Computed values

HSE06 predicts that VMo3 in Immm has an average DOS within approximately ±0.2 eV of the Fermi level of 0.389 states/eV per atom and a mean Fermi speed of 8.054 10⁵ m/s.
PBEsol gives Pd₂VZn in P4/mmm an average DOS within approximately ±0.2 eV of the Fermi level of 0.614 states/eV per atom, a mean Fermi speed of 4.008 10⁵ m/s, a shear modulus (VRH average) of 86.74 GPa, a Young's modulus (Voigt–Reuss–Hill average) of 226.2 GPa, an elastic stiffness coefficient c11 of 350.1 GPa and an elastic stiffness coefficient c12 of 80.88 GPa.
HSE06 gives a (100) film of PtB (about 8 Å thick, with Pd for the outermost Pt) an average DOS within approximately ±0.2 eV of the Fermi level of 0.359 states/eV per atom.
r2SCAN gives a Pt₂Rh₅(100) slab in I4/mmm (5.4 Å film) (remark: doubtful: the cells may differ in a second way, such as a distortion that only some of them made, so their differences needn't come from the stated change) an average DOS within approximately ±0.2 eV of the Fermi level of 1.847 states/eV per atom.
PBEsol gives a La₂MgY(110) slab in P4mm (7.8 Å film) an average DOS within approximately ±0.2 eV of the Fermi level of 1.312 states/eV per atom.
HSEsol predicts that a (100) slab of Ru₂Si₂Yb (about 8 Å thick) has an average DOS within approximately ±0.2 eV of the Fermi level of 0.349 states/eV per atom.
rVV10 predicts that a sheet of Ni2Al2Se5 in P-3m1 (1 layer) (remark: not the ground state; doubtful) has an average DOS within approximately ±0.2 eV of the Fermi level of 0.462 states/eV per atom.
r2SCAN predicts that Al₂NiPd₃Zr₂ in P3m1 has an average DOS within approximately ±0.2 eV of the Fermi level of 0.600 states/eV per atom.
rMS-RPBEl gives N₂Ra in C2/c an average DOS within approximately ±0.2 eV of the Fermi level of 0.578 states/eV per atom.
r2SCAN predicts that a sheet of TaGeTe4 in Cmc21 (2 layers) has an average DOS within approximately ±0.2 eV of the Fermi level of 0.408 states/eV per atom.
r2SCAN gives a PTe₂Y₃(101̄0) slab in P3̄m1 (10.7 Å film) an average DOS within approximately ±0.2 eV of the Fermi level of 0.524 states/eV per atom.
PBEsol gives an AgFeY₃(010) slab in P2₁/m (7.6 Å film) an average DOS within approximately ±0.2 eV of the Fermi level of 1.030 states/eV per atom.
LDA gives an AuCa₂Ga(110) slab in Fm3̄m (10.2 Å film) (remark: doubtful) an average DOS within approximately ±0.2 eV of the Fermi level of 0.722 states/eV per atom.
r2SCAN+rVV10+SOC predicts that a Br₄Cs₂F₂Ta(110) slab in C2/m (12.2 Å film) has an average DOS within approximately ±0.2 eV of the Fermi level of 0.535 states/eV per atom.
HSE06 predicts that SrZn2In in R3m has an average DOS within approximately ±0.2 eV of the Fermi level of 0.360 states/eV per atom and a mean Fermi speed of 7.713 10⁵ m/s.
optB88-vdW gives a HfP₂Sc₂(100) slab in P4/mbm (13.8 Å film) an average DOS within approximately ±0.2 eV of the Fermi level of 0.934 states/eV per atom.
HSE06 gives the (100) surface of MgCu5 in C2/m (3.9 Å film) an average DOS within approximately ±0.2 eV of the Fermi level of 0.268 states/eV per atom.
optPBE-vdW gives a BaCaPt(100) slab in P4/nmm (9.4 Å film) an average DOS within approximately ±0.2 eV of the Fermi level of 0.508 states/eV per atom.
HSE06 predicts that a BiPd₈Pt₂(100) slab in C2/m (20.7 Å film) has an average DOS within approximately ±0.2 eV of the Fermi level of 0.663 states/eV per atom.
HSE06 gives an Au₂Mg₄Pd(0001) slab in R3̄m (21.9 Å film) an average DOS within approximately ±0.2 eV of the Fermi level of 0.304 states/eV per atom.
vdW-DF-cx predicts that a C₂TaZr(100) slab in P4/nmm (8.0 Å film) has an average DOS within approximately ±0.2 eV of the Fermi level of 0.322 states/eV per atom.
PBEsol predicts that a PSr₂(112̄0) slab in R3̄m (4.5 Å film) has an average DOS within approximately ±0.2 eV of the Fermi level of 0.641 states/eV per atom.
PBEsol predicts that the (11-20) surface of PdAg in P-6m2 (7.0 Å film) has an average DOS within approximately ±0.2 eV of the Fermi level of 0.589 states/eV per atom.
r2SCAN gives a (100) film of BaMgAu2Zn (about 9 Å thick, with Ag for the outermost Au) an average DOS within approximately ±0.2 eV of the Fermi level of 0.502 states/eV per atom.
LDA predicts that an Au₂MgSc(110) slab in Fm3̄m (14.0 Å film) has an average DOS within approximately ±0.2 eV of the Fermi level of 0.588 states/eV per atom.
LDA predicts that an Al₃CuSi₂Y₃(101̄0) slab in P6̄2m (17.8 Å film) has an average DOS within approximately ±0.2 eV of the Fermi level of 0.452 states/eV per atom.
HSE06 gives a L21 AlCo₂Zr(110) slab (6.4 Å film) (remark: doubtful) an average DOS within approximately ±0.2 eV of the Fermi level of 0.312 states/eV per atom.
r2SCAN+rVV10 predicts that Y2RhAl4Ge2 in I4/mmm has an average DOS within approximately ±0.2 eV of the Fermi level of 0.242 states/eV per atom.
PBEsol gives a (001) slab of Ir₂Y₅ (about 7 Å thick) an average DOS within approximately ±0.2 eV of the Fermi level of 1.049 states/eV per atom.
HSE06 gives the (100) surface of FePdP in P4/nmm (7.2 Å film) an average DOS within approximately ±0.2 eV of the Fermi level of 0.218 states/eV per atom and a maximum site-projected spin moment of 2.954 μ_B.
r2SCAN+rVV10 predicts that a BaMg₂Sn₂(100) slab in P4/nmm (9.7 Å film) has an average DOS within approximately ±0.2 eV of the Fermi level of 0.288 states/eV per atom.
HSE06 gives a Ga₃Mg₂Pd₂(001) slab in C2/m (12.4 Å film) (remark: doubtful) an average DOS within approximately ±0.2 eV of the Fermi level of 0.284 states/eV per atom.